- MgP2 (Cmce): r2SCAN gap slope with pressure 21.0 meV/GPa, computed gap slope with log volume -1.41 eV, computed least direct gap slope with log volume -1.41 eV, hydrostatic bulk modulus 67.2 GPa
- SrNbF6 (R-3m): r2SCAN gap slope with pressure 3.1 meV/GPa, computed gap slope with log volume -0.16 eV, computed least direct gap slope with log volume -0.56 eV, log moment slope with log volume 0.03, hydrostatic bulk modulus 50.4 GPa
- Ba3Cr2O6 (R-3c): r²SCAN+U gap slope with pressure 15.6 meV/GPa, computed gap slope with log volume -1.79 eV, computed least direct gap slope with log volume -0.42 eV, log moment slope with log volume 0.23, hydrostatic bulk modulus 114 GPa
- SrCa3F8 (Pm-3m): r2SCAN gap slope with pressure 63.7 meV/GPa, computed gap slope with log volume -5.42 eV, computed least direct gap slope with log volume -5.42 eV, hydrostatic bulk modulus 85.1 GPa
- apatite-type Ba5Mn3O12F: r²SCAN+U gap slope with pressure 6.4 meV/GPa, computed gap slope with log volume -0.42 eV, computed least direct gap slope with log volume -0.39 eV, log moment slope with log volume 0.13, hydrostatic bulk modulus 66.0 GPa
- Ba2VO4 (P2_1/c): r²SCAN+U gap slope with pressure -2.8 meV/GPa, computed gap slope with log volume 0.19 eV, computed least direct gap slope with log volume 0.19 eV, log moment slope with log volume 0.14, hydrostatic bulk modulus 67.4 GPa
- Ca2FeN2 (C2/m): r2SCAN gap slope with pressure -21.7 meV/GPa, computed gap slope with log volume 1.67 eV, computed least direct gap slope with log volume 1.00 eV, log moment slope with log volume 0.40, hydrostatic bulk modulus 77.3 GPa
- Sr2InTiS5 (Cmc2_1): r2SCAN gap slope with pressure -19.2 meV/GPa, computed gap slope with log volume 0.93 eV, computed least direct gap slope with log volume 0.94 eV, log moment slope with log volume 0.21, hydrostatic bulk modulus 48.6 GPa